First-principles data

Task: estimate the HSE06 hybrid DFT result for a P-for-Al substitution in sapphire (aluminum oxide) (charge -3, spin 1/2, about C1 symmetry, nucleus: O with 3 Al at 1.78 to 1.92 Å and 1 P at 1.94 Å, 1.94 Å from the atom with the most spin) (remark: this charge is never the stable one).
Answer: ¹⁷O A_iso -26.8 MHz, ¹⁷O anisotropic hfi parameter (A∥ − a)/2 -8.49 MHz, electric quadrupole interaction constant eQV_zz/h of O-17 -1.66 MHz, η 0.34, net unpaired spin inside the atomic Voronoi polyhedron 0.056 electrons and l = 0 projected spin population in the atom's PAW sphere 0.003 electrons

Q: What does collision theory for hard spheres 5 Å across give for the gas-phase insertion ZnCl2 + SiF2 → Zn(SiClF2)Cl (remark: not checked against measurements; no saddle was found, and the real rate may be far lower; may be far slower at low pressure)?
A: The log10 k∞ at 100 °C (upper limit, k∞ in cm³ molecule⁻¹ s⁻¹) is -9.5, the log10 k∞ at 200 °C (upper limit, k∞ in cm³ molecule⁻¹ s⁻¹) is -9.4, the log10 k∞ at 300 °C (upper limit, k∞ in cm³ molecule⁻¹ s⁻¹) is -9.4 and the log10 k∞ at 400 °C (upper limit, k∞ in cm³ molecule⁻¹ s⁻¹) is -9.4.

Task: estimate the ωB97M-V//ωB97X-D3(BJ) result for the dissociation of gas-phase AlF(NH2)⁺ into Al(NH2)⁺ and F (remark: not checked against measurements).
Answer: energy change on dissociation at 0 K 5.75 eV

Task: estimate the transition-state theory on optB88-vdW//r2SCAN+rVV10 result for AsH3 adsorbed on Si0.5Ge0.5(100)(2×1) at 1 ML H coverage (one H on each dimer atom) (cell footprint 1.22 nm²) (remark: not checked against measurements; one random arrangement of the alloy).
Answer: log10 k_des (k_des in s⁻¹) for desorption of the intact molecule at 150 °C 12.4, log10 k_des (k_des in s⁻¹) for desorption of the intact molecule at 250 °C 12.8, log10 k_des (k_des in s⁻¹) for desorption of the intact molecule at 350 °C 13.0 and log10 k_des (k_des in s⁻¹) for desorption of the intact molecule at 450 °C 13.2

Q: What does r2SCAN+rVV10 give for the reaction P=O + H2O → P(OH)-OH of one molecule with one P=O bond in borophosphosilicate glass with three B and two P to 14 Si (modelled as Si28B6P4O75) (at one 1.45 Å bond picked as typical, with the attacked P bonded to O at 1.45, O at 1.56, O at 1.57 and O at 1.61 Å, and the double bond's O to 1 P) (remark: this method missed its lab check on reaction energies; the glass is a bond-switching model)?
A: The reaction free energy ΔG (T = 25 °C, p = 1 bar for each gas) is 0.46 eV, the reaction free energy ΔG (T = 400 °C, p = 1 bar for each gas) is 1.10 eV and the reaction free energy ΔG (T = 900 °C, p = 1 bar for each gas) is 1.93 eV.

Task: estimate the HSE06 on r2SCAN geometries (VASP) result for substitutional Be on the Al site at the (111) intrinsic stacking fault in AlP (aluminum phosphide) (space group F-43m) (net charge -1, measured from its energy in the bulk on whichever side of the polar fault is lower in energy) (remark: not checked against measurements; uncertain by about 0.005 eV from the potential step across the fault).
Answer: relative energy of the site with local hexagonal stacking 0.4 Å from the fault midplane on the cation-face side 0.051 eV, relative energy of the site in a hexagonally stacked layer 2.8 Å from the fault centre towards the anion-terminated face 0.020 eV and segregation energy E_seg (negative if favorable) in locally cubic stacking, 5.9 Å from the fault center on the anion-face side -0.002 eV

Task: estimate the r2SCAN meta-GGA result for self-trapped holes (a peroxide at charge +2) in amorphous In-Ga oxide (In:Ga = 2:1) (on atoms within a few Å of an O site at the top of the valence band, originally bonded to Ga at 1.94 Å, In at 2.14 Å, In at 2.14 Å) (remark: a learned potential made the glass; not checked against measurements, and a related check on crystals missed; one site in one model).
Answer: (2+/0) CTL below the CBM 1.08 eV and (2+/0) CTL above the VBM 0.36 eV

Q: What does harmonic transition-state theory on rev-vdW-DF2 give for the elementary step cyclo[C(CF3)CHC(CF3)OSiHO]* → cyclo[C(CF3)CHC(CF3)OSiO]* + H* on the Rh(111) surface (remark: this method missed its lab check on barriers)?
A: The 200 °C forward rate constant, log10(k/s⁻¹) is 10.0, the 300 °C forward rate constant, log10(k/s⁻¹) is 10.7, the 400 °C forward rate constant, log10(k/s⁻¹) is 11.1 and the log10 of the reverse rate constant in s⁻¹ at 300 °C, per site at unit coverages is 11.4.